DFT results

bond-order (force field) predicts that ZnTe (zinc telluride) (shear strain of +0.75% between the [110] and [001] directions) has an energy relative to the unstrained cell of 0.128 meV/atom and a shear stress of 0.185 GPa. GGA-PBEsol gives tetragonal Co-Ni-Cd compound CoNi₂Cd₃ in P4/mmm (remark: without LO-TO splitting) a highest zone-center phonon frequency of 218 cm⁻¹.